{"compound": "(0001)-oriented β-Si3N4 with 6.0 NH2 and 6.0 NH surface species per nm²", "system": "band of the scissor of NH2 bonded to two Si (one mode per cell) at the reacting site after the step N-H* + MoCl5 → N-MoCl4* + HCl, lateral cell size 1.5 nm²", "method": "PBEsol", "remark": "not checked against measurements; the product may have lower forms", "IR band intensity per simulation cell (electric field along the surface normal) [km/mol]": 15}
{"compound": "(0001) face of 4H-SiC with each surface silicon capped by a single hydrogen atom", "system": "band of the Si-H stretch of SiH bonded to three C (4 modes per cell) at the reacting site after the step Si-H* + MoO2Cl2 → Si-MoO2Cl* + HCl, lateral cell size 1.0 nm²", "method": "PBEsol", "remark": "not checked against measurements; the product may have lower forms", "IR band intensity per simulation cell (electric field along the surface normal) [km/mol]": 17}
{"compound": "Si(110) surface with all other sites capped by H", "system": "band of the Si-H stretch of SiH bonded to three Si (3 modes per cell) at the reacting site before the step Cl* + H* → HCl(g) (at two bonded surface atoms (Si-Cl and Si-H)), lateral cell size 1.3 nm²", "method": "r²SCAN+rVV10", "remark": "not checked against measurements; this method's intensities are noisy on Si and Ge, and weak ones by twofold or more", "IR band intensity per simulation cell (electric field along the surface normal) [km/mol]": 22}
{"compound": "amorphous SiO2 surface with 4.1 OH groups per nm²", "system": "band of the O-H stretch of OH bonded to Si (one mode per cell) at the reacting site after the step O-H* + SiH3(NiPr2) → O-SiH3* + HNiPr2, lateral cell size 1.5 nm²", "method": "PBEsol", "remark": "not checked against measurements; one small patch, and a learned potential made the glass; the product may have lower forms; rough, from few k-points", "sum of the two in-plane components of the infrared intensity per cell [km/mol]": 850}
{"compound": "hydroxylated α-Al2O3(0001) surface with 15.3 bridging OH groups per nm²", "system": "band of the Mo-O stretch of O bonded to two Al and Mo (mixed with the skeletal bend at Al bonded to six O; one mode per cell) at the reacting site after the step O-H* + MoOCl4 → O-MoOCl3* + HCl, lateral cell size 1.4 nm²", "method": "r²SCAN+rVV10", "remark": "not checked against measurements; the product may have lower forms; less sure, as it couples to atoms that were held", "IR band intensity per simulation cell (electric field along the surface normal) [km/mol]": 89}
{"compound": "hydroxylated (-111)-oriented monoclinic HfO2 surface with 2.3 × 10¹⁴ terminal and 2.3 × 10¹⁴ bridging OH per cm²", "system": "band of the bend of OH bonded to two Hf (the highest in wavenumber of 5 such; one mode per cell) at the reacting site after the step O-H* + HfI4 → O-HfI3* + HI, lateral cell size 1.3 nm²", "method": "r²SCAN+rVV10", "remark": "not checked against measurements; the product may have lower forms", "IR band intensity per simulation cell (electric field along the surface normal) [km/mol]": 0.4}
{"compound": "Si0.5Ge0.5(100)-(2×1), with one H on each dimer atom", "system": "band of the Si-H stretch of SiH bonded to three Ge (one mode per cell) at the reacting site after the step Si-H* + Hf(NMe2)4 → Si-Hf(NMe2)3* + HNMe2, 1.2 nm² cell", "method": "r²SCAN+rVV10", "remark": "not checked against measurements; this method's intensities are noisy on Si and Ge, and weak ones by twofold or more; one random arrangement of the alloy; the product may have lower forms", "IR band intensity per simulation cell (electric field along the surface normal) [km/mol]": 16}
{"compound": "H:Ge(001)-2×1", "system": "band of the bend of H bonded to two Ge (mixed with the bend of GeH bonded to two Ge; the higher in wavenumber of 2 such; one mode per cell) at the reacting site after the step H* + H* → H2(g) (with both atoms from the first of two neighbouring top atoms that aren't dimerised (GeH-H and GeH-H); each site atom also has an outer H), lateral cell size 2.6 nm²", "method": "PBEsol", "remark": "not checked against measurements; the product may have lower forms; rough, from few k-points", "sum of the two in-plane components of the infrared intensity per cell [km/mol]": 0.2}
{"compound": "clean AlAs(110)", "system": "band of the As-H stretch of AsH bonded to Al and C (one mode per cell) at the reacting site after the step AsH2C(CH3)3(g) → AsHC(CH3)3* + H* (at two bonded surface atoms (bare Al and bare As)), lateral cell size 1.4 nm²", "method": "PBEsol", "remark": "not checked against measurements; the product may have lower forms; rough, from few k-points", "sum of the two in-plane components of the infrared intensity per cell [km/mol]": 85}